First-principles data

(101) surface of α-cristobalite SiO2 with 4.9 F/nm², ligand transfer F* + B(CH3)3 → CH3* + BF(CH3)2, which hands CH3 to a top Si atom (originally bonded to 3 O and 1 F), simulation cell with a 1.63 nm² cross-section parallel to the surface | ωB97M-V//r2SCAN+rVV10 with a CCSD(T) cluster correction (remark: not checked against measurements) | adsorption energy E_ads prior to reaction, with negative values for exothermic adsorption: -0.32 eV | reaction energy from the separated reactants to the separated products: -0.19 eV | energy change from the separated reactants to the products as adsorbed, desorption not included: -0.55 eV | energy to desorb the gaseous product: 0.36 eV